beta-Y2Si2O7 in C2/m, W substituting for Si, 1 in 6 by r²SCAN → M_tot per cell 2 μ_B, highest spin moment of any atom 0.901 μ_B
USiS in P4/nmm, Ta_{U}, 1 in 8 by HISS → M_tot per cell 14.75 μ_B, highest spin moment of any atom 1.911 μ_B